Calculated properties

Formula; Symmetry; Case; Functional; Remark; Result
4H-SiC; P6₃mc, hexagonal; Si antisite on the C site (Si(C)), 4H polytype, charge +1, spin 1/2, on the quasi-cubic site of C, about C1 symmetry, nucleus: Si with 4 C at 1.88 to 1.90 Å, 4.78 Å from the atom with the most spin; PBEsol on HSE06 geometries; -; spin density integrated over the atom's Voronoi cell 0.015 electrons
the reaction Mo(NH2)(Cp)* → Mo(Cp)* + NH2* on Mo/N-terminated β-Mo2N(001); -; -; harmonic transition-state theory on rev-vdW-DF2; this method missed its lab check on barriers; "200 °C forward rate constant, log10(k/s⁻¹) 2.7; 300 °C forward rate constant, log10(k/s⁻¹) 4.5; 400 °C forward rate constant, log10(k/s⁻¹) 5.8; log10 of the reverse rate constant in s⁻¹ at 300 °C, per site at unit coverages 8.6"
gas-phase dissociation PCl2(NEt2)⁻ → PCl(NEt2) + Cl⁻; -; -; ωB97M-V//ωB97X-D3(BJ); not checked against measurements; reaction energy for dissociation at 0 K 0.77 eV
bare Cu(111); -; inhibitor layer of (diethylamino)trimethylsilane (bound by SiMe3(NEt2) → SiC7H18N* + ½ H2), 1.48 nm² cell; rev-vdW-DF2//r²SCAN+rVV10; "r2SCAN+rVV10 missed its lab check on layers' densities and losses; the full layer is unfavourable at 200 °C and 100 Pa; this layer may not form"; "stepwise reaction energy per added molecule for a coverage increase from 0.7 to 1.3 molecules/nm² 0.17 eV; stepwise reaction energy per added molecule for a coverage increase from 1.3 to 2 molecules/nm² 0.50 eV"
clean Mo(110) surface; -; "F atom (bonded to 3 Mo of the surface; one of 3 alike) of the adsorbed product of the step WF4* → WF3* + F* (earlier: WF6 dissociates at its bond to F, then the fragment gives F to the face), coverage 0.89 per nm²"; r²SCAN ΔSCF on r²SCAN+rVV10 geometries; "its lab check passed, but had no case like this; the product may have lower forms"; F 1s core-level binding energy relative to EF (calibrated against one experimental peak) 684.60 eV
amorphous mixed oxide of indium, gallium and zinc in the atomic proportions 2:2:1; -; O atom (bonded to 1 In and 2 Ga at 1.85 to 2.05 Å), defect-free, quenched sample 4; HSE06 on r²SCAN geometries; "such values missed their lab check; a learned potential made the glass"; ¹⁷O quadrupolar coupling constant C_Q 7.14 MHz
the gas-phase dissociative electron attachment e⁻ + GeMeF2 → GeF2 + CH3⁻; -; -; CCSD(T)//ωB97X-D3(BJ); not checked against measurements; thermochemical threshold Eth(0 K) 0.93 eV
excess Al atom in non-crystalline AlN; -; charge +1, Fermi level at mid-gap, mean over cells' lowest sites; HSE06 on r²SCAN geometries; "not checked against measurements; a learned potential made the glass; an electronic state is unsure"; solution energy with a gas-phase Al atom as reference -3.66 eV